Calculated properties

When the reaction O-H* + SiMe2(NMe2)2 → O-SiMe2(NMe2)* + HNMe2 (first ligand exchange) on hydroxylated monoclinic HfO2(-111) with 2.3×10¹⁴ cm⁻² terminal and 2.3×10¹⁴ cm⁻² bridging OH groups (1.31 nm² cell) is calculated with rev-vdW-DF2//r2SCAN+rVV10 (remark: not checked against measurements; other bonds change too), the reaction energy with both reactants and products at infinite separation is -1.12 eV, the reaction energy to the adsorbed product state, referenced to the separated reactants, before desorption is -1.40 eV and the desorption energy of the gas-phase product is 0.28 eV.

We ran PBE0-D3(BJ) on gaseous MoF5(OtBu) and found that its shortest Mo-F distance, centre to ligand is 1.840 angstrom, its maximum Mo-F distance between the central atom and its ligands is 1.850 angstrom, its Mo-L bond length (L bound through O) is 1.779 angstrom, its IAO atomic charge at the Mo centre is 2.24 e and its atoms-in-molecules (AIM) charge of the central Mo atom is 3.22 e.

When aqueous complex formation ([Ni(H2O)6]^2+ + C7H5N2^- = [Ni(C7H5N2)(H2O)5]^+ + H2O) (ligand, in any protonation state: benzimidazole) is calculated with PBE0-D3(BJ)/SMD//B3LYP-D4 with no outer waters (remark: the same calculation in ωB97M-V/SMD missed its lab check; the method's mean absolute error on like measurements is 8.8 log units), the binding constant expressed as log10 K at 25 °C is 10.2.

When an unsupported Ø 0.57 nm nanowire with [110] axial orientation, made of RhAl [Pm-3m, cubic] (8 atoms per repeat, as Al4Rh4) is calculated with PBEsol on rescaled r2SCAN geometries (remark: not checked against measurements), the formation energy per atom relative to the parent bulk crystal at 0 K is 1.639 eV atom⁻¹ and the effective surface energy γ_eff at 0 K (excess energy per nominal area) is 2.82 J m⁻².

When the reaction [C4H9S]* + MoCl5 → Cl* + [C4H9S]MoCl4 at a full inhibitor layer of butanethiol (bound by BuSH + OH* → C4H9S* + H2O; 4.1 per nm²) on a-WO3 with 4.1 OH/nm² (W native oxide model) (1.46 nm² cell) is calculated with optB88-vdW//r2SCAN+rVV10 (remark: not checked against measurements; a structure isn't fully relaxed; one patch of a glass that a learned potential made; other bonds change too), the energy of the adsorbed products relative to the separated reactants is -0.42 eV.

We ran ωB97M-V//ωB97X-D3(BJ) on the gas-phase dissociation NiCp(allyl)⁻ → NiCp⁻ + allyl (remark: not checked against measurements; a ground state's spin is unsure) and found that its E_diss at 0 K is 2.69 eV.

We ran r2SCAN with HSE06 band edges on O_{i} in GaAs (remark: a lower state may be missing; a further charge may be stable; a charge may not be stable) and found that its maximum stable charge state, q_max is 0.00 e and its lowest thermodynamically stable charge state is -2 e.

When a vanadium interstitial in Si (charge +1, spin 2, about D2d symmetry, nucleus: Si with 4 Si at 2.35 to 2.42 Å and 1 V at 2.75 Å, 2.75 Å from the atom with the most spin, mean of 2 alike) is calculated with HSE06 (remark: the ground state is unsure; the isotropic part lacks core polarization), the isotropic part of the ²⁹Si hyperfine tensor is 1.55 MHz and the anisotropic ²⁹Si hyperfine constant b (A∥ = a + 2b) is -2.07 MHz.

We ran HSE06 ΔSCF on r2SCAN+rVV10 geometries on a Si atom (bonded to 3 Cl and Si, and to N of the surface) of intact adsorbed Si2Cl6 on a-Si3N4 with 4.3 NH2/nm² and 4.3 NH/nm² (coverage 0.86 per nm²) (remark: not checked against measurements; one small patch, and a learned potential made the glass; the surface is metastable, as it has a lower form) and found that its Si 2p3/2 core-level shift with respect to Si bound to 3 Cl and another Si in gaseous Si2Cl6 is -2.53 eV.

We ran r2SCAN+rVV10 on Ag on Pt's site in free-standing monolayer 1T-PtS2 and found that its equilibrium charge state at midgap is 0.00 e.

We ran optB88-vdW//rev-vdW-DF2 on the reaction Al(dmap)* → Al* + dmap* on Ni(111) (dmap: 1-dimethylamino-2-propoxide) (remark: this method puts whole depositions too far uphill) and found that its energy of reaction with all species adsorbed separately is 1.18 eV.

When the reaction HfCl4 → HfCl3* + Cl* at a full inhibitor layer of bis(dimethylamino)dimethylsilane (bound by SiMe2(NMe2)2 → SiC6H17N2* + ½ H2; 1.2 per nm²) on bare Pt(111) (1.67 nm² cell) is calculated with r2SCAN+rVV10 (remark: not checked against measurements), the apparent activation energy relative to the separated reactants is -2.36 eV, the reaction barrier from the adsorbed state is 0.47 eV, the TS energy on the inhibited surface relative to that on the uninhibited surface, each at its best site is -0.68 eV and the energy of the adsorbed products relative to the separated reactants is -2.46 eV.

When Cd_{In} in InP is calculated with r2SCAN+rVV10 with HSE06 band edges + a hydrogenic model with r2SCAN's band mass (remark: this method missed its lab check), the E(0/-) - E_VBM is 0.04 eV and the E_CBM - E(0/-) is 1.37 eV. Experiment gives InP (F-43m) a defect level above the valence band of 0.057 eV (for Cd, acceptor).

We ran transition-state theory with Eckart tunneling on CCSD(T)//ωB97X-D3(BJ) on the gas-phase oxidative addition CuCp + Si2H6 → Cu(SiH3)2Cp (remark: the same calculation in ωB97M-V missed its lab check on rates; in ωB97M-V at 300 °C it's limited by collisions, so only an upper bound; overstated, as the saddle lies below the reactants; may be far slower at low pressure; its basis overbinds saddles with such heavy atoms, so the barrier is probably too low) and found that its log₁₀ of the rate coefficient in cm³ molecule⁻¹ s⁻¹ at 100 °C in the high-pressure limit is -9.5, its log₁₀ of the rate coefficient in cm³ molecule⁻¹ s⁻¹ at 200 °C in the high-pressure limit is -9.4, its log₁₀ of the rate coefficient in cm³ molecule⁻¹ s⁻¹ at 300 °C in the high-pressure limit is -9.4 and its log₁₀ of the rate coefficient in cm³ molecule⁻¹ s⁻¹ at 400 °C in the high-pressure limit is -9.3.

When Hf_{In} in InAs (charge +1, no free-carrier scattering, 1e20 defects/cm³) is calculated with PBEsol (partly with r2SCAN force constants) + T-matrix and Boltzmann transport (remark: the same calculation in r2SCAN missed its lab check on dopants that give free carriers; the defect's scattering is probably a little low; the host's gap nearly or wholly closes in this functional), the κ_lat(200 K) is 17.9 W m-1 K-1, the κ_lat(400 K) is 9.69 W m-1 K-1 and the κ_lat(600 K) is 6.47 W m-1 K-1.

We ran r²SCAN on Ag_{i} migration in ZrN [Fm-3m, cubic] and found that its Bader charge on Ag at the saddle point is 0.12 e, its magnetic moment of Ag at the transition state is 0.0 μB, its relaxation volume ΔV_rel at the transition state is 26.5 Å^3, its d_min(Ag-N) at the TS is 1.98 angstrom and its d_min(Ag-Zr) at the TS is 2.31 angstrom.

When an added O atom (bonded to 2 Ti at 1.86 to 2.08 Å and 1 Zr at 1.99 Å; 1.7 Å into the amorphous ZrO2 from the electrode's outer plane) at interstitial O (1.7 Å into the amorphous ZrO2 from the electrode's outer plane) in a stack of TiN(001)/a-ZrO2/TiN(001) MIM structure with 5.2 added oxygen atoms per nm² is calculated with LAK ΔSCF on r2SCAN geometries (remark: atoms' shifts narrowly missed their lab check; one small model of the interface; includes a wider rearrangement of the stack; atoms move off their sites; the oxide's binding energies are probably too high), the binding energy of the oxygen 1s core level from the Fermi energy, calibrated using one experimental line is 529.57 eV.

When an O atom (bonded to 3 In and 1 Ga; 2.81 Å from the defect) at an O vacancy holding one H (charge -1; as H on metal; the missing O was bonded to 2 Ga and 1 Zn; nearest metals Ga at 1.9 Å, Zn at 2.5 Å, Ga at 2.9 Å, Ga at 3.1 Å and In at 3.6 Å) in amorphous InGaZnO4 is calculated with LAK on r2SCAN geometries (remark: such values missed their lab check; a learned potential made the glass; metals trap two of the electrons, and in HSE06 such forms are almost never as stable as charge +1; includes a lasting rearrangement of the glass), the ¹⁷O C_Q is -2.49 MHz.

We ran LC-ωPBE on an unsaturated bond on three-coordinate Si (nearest neighbors Ge, O and Si) near the boundary between SiO2 and the (001) face of Si0.5Ge0.5 strained to the lattice parameter of Si (0.7 Å into the Si0.5Ge0.5 from interface 2, total charge 0, reaction: Si• + H2 → Si-H + H) (remark: one path at one site in one model; the released atom ends up bonded, not free; the same calculation in HSE06 missed its lab check) and found that its forward barrier height is 0.76 eV.

When (001)-oriented polar orthorhombic Hf0.5Zr0.5O2 (space group Pca2_1) between short-circuited (110)-oriented tungsten electrodes (8 cation planes thick, ordered alloy, bcc W strained to fit the film, abrupt single-domain model, polarization counted from cubic fluorite, with 1/2 N added for each outermost cation at its top interface, polarized toward the top interface) is calculated with TASK on r2SCAN+rVV10 geometries (remark: the same calculation in HSE06 missed its lab check), the electron Schottky barrier height with polarization pointing away from the interface is 1.93 eV, the electron Schottky barrier height with polarization pointing toward the interface is 2.21 eV, the p-type Schottky barrier with polarisation pointing away from the interface is 3.41 eV and the Schottky barrier for holes ΦBp (P toward the contact) is 3.14 eV.

We ran HSE06 on Ta_{Ge} in cristobalite-like GeSe2 [I-42d, tetragonal] (remark: spin-orbit coupling matters here, and is left out; less sure for a partly filled d or f shell; the host's gap may be too narrow; this method missed its lab check) and found that its E(+/0) - E_VBM is 1.10 eV and its E_CBM - E(+/0) is 1.37 eV.

When an O atom (bonded to 3 Ga; 3.43 Å from the defect) at an O vacancy (charge 0; the missing O was bonded to 1 In and 3 Ga; nearest metals In at 1.8 Å, Ga at 2.0 Å, Ga at 2.3 Å, Ga at 2.3 Å and Zn at 3.5 Å) in amorphous In-Ga-Zn-O (In:Ga:Zn = 2:3:1) is calculated with r²SCAN (remark: such values missed their lab check; a learned potential made the glass), the ¹⁷O C_Q is 5.41 MHz and the quadrupolar asymmetry parameter ηQ is 0.50.

We ran r2SCAN-D4//ωB97X-D3(BJ) on the gas-phase EI fragmentation InHF2 + e⁻ → [InHF]⁺ + F + 2e⁻ (remark: not checked against measurements) and found that its thermodynamic energy threshold E_thr at 0 K is 12.49 eV.

When Cr on W's site beside a vacancy of Se in free-standing monolayer 2H-WSe2 is calculated with r2SCAN+rVV10 (remark: such values missed their lab check), the E(-/2-) - E_VBM is 2.31 eV, the E_CBM - E(-/2-) is -0.60 eV and the position of the -1/-2 defect transition level relative to E_vac is -3.04 eV.

We ran PBEsol ΔSCF on r2SCAN+rVV10 geometries on a Mo atom (in C8H25MoN4; bonded to 4 N, and to Ru of the surface) of reacted Mo(NMe2)4 (turned into C8H25MoN4 (with H from the slab, on Ru)) on Ru(0001) with 1 ML of H in fcc sites (coverage 0.99 per nm²) (remark: not checked against measurements; other products may be lower; less sure for a transition metal in a compound) and found that its core-level Mo 3d5/2 binding-energy shift (relative to Mo bonded to 4 N in gaseous Mo(NMe2)4, after adding the adsorbate-free surface's work function) is 0.93 eV.

When silicon solute at the Σ3[1-10](111) symmetrical tilt grain boundary in body-centered cubic tungsten (one solute atom per 0.70 nm²) is calculated with GGA-PBEsol (remark: only its sign in r2SCAN was checked against measurements), the Rice-Wang embrittlement energy per solute atom, signed negative for embrittlers and positive for cohesion enhancers, solute not redistributed after cleavage is -0.49 eV.

We ran B2GP-PLYP-D3(BJ)//ωB97X-D3(BJ) on the gas-phase dissociative ionization e⁻ + AlCl(OtBu) → AlCl⁺ + OtBu + 2 e⁻ (remark: not checked against measurements) and found that its thermodynamic energy threshold E_thr at 0 K is 12.15 eV.

We ran r²SCAN on ZnO (wurtzite), Mg content 16.7% of cation sites ((0001) film at +2% biaxial strain, one quasi-random Zn40Mg8O48 cell, uniform polarization reversal through the layered hexagonal structure) (remark: the same calculation in r2SCAN+rVV10 missed its lab check; real films switch at far lower fields) and found that its intrinsic coercive field from the maximum slope of the switching path, forward is 16.7 MV/cm and its intrinsic switching field from the maximum slope of the energy path, backward is 16.7 MV/cm.

When Hf on Si's site in Hf2Si [I4/mcm] is calculated with r2SCAN + defect scattering theory (remark: not checked against measurements), the isotropic average of the dilute-limit defect resistivity per at.% is 83.3 μΩ cm per at.%, the dilute-limit defect resistivity per at.% for current along a is 104 μΩ cm per at.% and the c-axis residual resistivity per atomic percent in the dilute limit is 42.6 μΩ cm per at.%.

We ran rev-vdW-DF2 on Mo(NH)Br2*-to-Mo(HBr)NBr* conversion on Mo/N-terminated beta-Mo2N(001) (remark: this method missed its lab check) and found that its reaction barrier measured from the adsorbed reactant is 2.43 eV.

When the elementary step SiHCl2* + * → SiCl2* + H* on Mo(110) is calculated with optB88-vdW//rev-vdW-DF2 (remark: not checked against measurements), the energy of reaction with all species adsorbed separately is -0.19 eV.

We ran ωB97M-V/SMD//B3LYP-D4 with no outer waters on [MoF(OH)(H2O)4]⁺(aq) (octahedral, quartet) and found that its Wiberg bond order of the Mo–F bond is 0.54, its WBO(Mo–OH) is 0.67, its minimum molybdenum–water Wiberg bond index is 0.26 and its Mo–H₂O Wiberg bond order (highest value) is 0.33.